When the reaction CH2C(O)CHCC* → CHC(O)CHCC* + H* on Rh(100) is calculated with harmonic transition-state theory on RPBE//rev-vdW-DF2, the log10 of the forward rate constant in s⁻¹ (200 °C) is 6.6, the log10 of the forward rate constant in s⁻¹ (300 °C) is 7.8, the log10 of the forward rate constant in s⁻¹ (400 °C) is 8.7 and the log10 of the backward rate constant in s⁻¹ (300 °C, per site at unit coverages) is 10.5.
We ran harmonic transition-state theory on rev-vdW-DF2 on the reaction Ir(cod)(Cp)* → Ir(cyclo[CCH2CH2CHCHCH2CH2CH])(Cp)* + H* on Ir(211) precovered with 5.5 H per nm² (1.82 nm² cell, cod: 1,5-cyclooctadiene) (remark: this method missed its lab check on clean surfaces' barriers; an adsorbate's ring lies on the surface, and has nearly left its metal; the barrier may be far too high, as the path may not begin at the reactant's lowest pose; may be too fast, as any rise to the separated fragments isn't counted) and found that its log10 of the forward rate constant in s⁻¹ (200 °C) is 8.2, its log10 of the forward rate constant in s⁻¹ (300 °C) is 8.9 and its log10 of the forward rate constant in s⁻¹ (400 °C) is 9.5.
When the reaction Ru(EtCp)(dmpd)* → Ru(CH3C(CH)CHC(CH2)CH3)(EtCp)* + H* on Ru(10-15) precovered with 1.2 (EtCp) per nm² (1.69 nm² cell, dmpd: 2,4-dimethylpentadienyl) is calculated with harmonic transition-state theory on RPBE//rev-vdW-DF2 (remark: may be too fast, as any rise to the separated fragments isn't counted), the log10 of the forward rate constant in s⁻¹ (200 °C) is 10.3, the log10 of the forward rate constant in s⁻¹ (300 °C) is 10.7, the log10 of the forward rate constant in s⁻¹ (400 °C) is 11.0 and the log10 of the reaction probability per collision from the gas (300 °C, if the layer doesn't block it) is -0.9.